DFT results

At the r2SCAN+D3(BJ) level, neutral antisite selenium on the tellurium sublattice (SeTe) (site 7 of 7) in ordered Zr$_{0.75}$Ti$_{0.25}$Se$_{0.25}$Te$_{1.75}$ (P3m1, no. 156) (36-atom supercell) shows a near-Fermi-level density of states (DOS, window half-width ≈ 0.4 eV) of 0.381 states/eV per atom. At the DFT (PBEsol) level, AuNi$_{5}$Te$_{8}$ (I-4m2, no. 119) shows a near-Fermi-level density of states (DOS, window half-width ≈ 0.4 eV) of 0.609 states/eV per atom. At the r2SCAN meta-GGA level, a neutral vacant tantalum site (Va$_\text{Ta}$) (site 2 of 3) in C$_{8}$NbTa$_{4}$V$_{3}$ (Pmm2, no. 25) (32-atom supercell) shows a near-Fermi-level density of states (DOS, window half-width ≈ 0.4 eV) of 0.337 states/eV per atom. According to BEEF-vdW, Hg substituting for Cd in PrNi4Cd (F-43m) (1 in 4) has a near-Fermi-level density of states (DOS, window half-width ≈ 0.4 eV) of 2.810 states/eV per atom, a M$_{tot}$ per cell of 0.012 μB and a maximum local spin moment of 0.015 μB.